First-principles data

Formula & System & Functional & Remark & QCC C_Q for Zn-67 [MHz] & Quadrupolar asymmetry \\
\hline
a-InGaZnO$_4$ model prepared by cooling at 270 K/ps & Zn atom (bonded to 4 O at 1.90 to 2.05 Å), defect-free, quenched sample 2 & DFT (r2SCAN) & such values missed their lab check; a learned potential made the glass & -19.5 & 0.67 \\